DFT results

tetragonal Al2AgAsTe2 (space group No. 119) was studied in r²SCAN+rVV10, where its ρ_calc equals 4.94 g/cm³ and its E_coh equals 3.54 eV atom⁻¹.